Simulation summary

1. trigonal potassium sodium niobium bromide (KNaNbBr6) (P-31c, #163): r²SCAN+rVV10 width of the fully spin-polarized energy window below the VBM 1.81 eV, absolute difference between majority- and minority-spin CBM energies 0.48 eV
2. La6RuBr10 (P-1): r²SCAN+rVV10 m_h* at 18° from [111] 1.2 mₑ, m_h* at 11° from [1−10] 2.0 mₑ, hole eff. mass (20° from c) 6.4 mₑ
3. La2Pt4GaSi3 (P-4m2): r2SCAN meta-GGA (remark: metallic, and in good metals electrons carry most of the heat) B/G 3.08, P-wave velocity V_P 4.43 km s⁻¹, v_t 2.11 km s⁻¹, average sound speed v_avg 2.37 km s⁻¹, Debye temperature θ_D 267 K, theoretical minimum κ_L 0.69 W/mK
4. trigonal intermetallic Mg3Pd2Zn2Ga4 (P-3m1, #164): r2SCAN meta-GGA Zn NQCC (absolute value) 6.87 MHz, position of the highest-frequency peak in the zinc NQR spectrum 2.06 MHz
5. orthorhombic C5H5NO2 (P2_12_12_1, #19): r²SCAN+rVV10 occupation n_2p per C atom 2.6, barycentre of the filled part of the C 2p band referenced to the valence band edge E_v -5.18 eV, occupation n_1s per H atom 0.6, barycentre of the filled part of the H 1s band referenced to the valence band edge E_v -6.66 eV, occupation n_2p per O atom 4.7, barycentre of the filled part of the O 2p band referenced to the valence band edge E_v -3.90 eV
6. Li3Cr2VO6 (C2/m): r²SCAN+U m_e* 32.00 mₑ
7. tetragonal intermetallic Sc5Ru4Cd (P4/mmm, #123): r2SCAN meta-GGA average Bader volume of Sc 10.6 Å3, average Bader volume of Ru 23.5 Å3, average Bader volume of Cd 27.3 Å3
8. C5H4CaN2O5 (P21/c): r²SCAN+rVV10 shifted to the HSE06 gap n (λ = 589 nm, E at 12° to a) 1.57, refractive index along the b axis at 589 nm 1.87, refractive index n for 589 nm light polarised at 32° to the c axis 2.00